- FeLaGeN [#129]: r2SCAN plasma frequency ωp 3.31 eV, root mean square (RMS) electron velocity on the Fermi surface 4.60 ×10⁵ m/s, interconnect figure of merit ρλ 21.5 ×10⁻¹⁶ Ω m², lowest free-carrier plasma energy 2.05 eV, max. plasma freq. 3.79 eV, ρ × λ (best axis) 16.3 ×10⁻¹⁶ Ω m²
- MoSrBa2O6 [#14]: r2SCAN elastic stiffness constant C46 4.3 GPa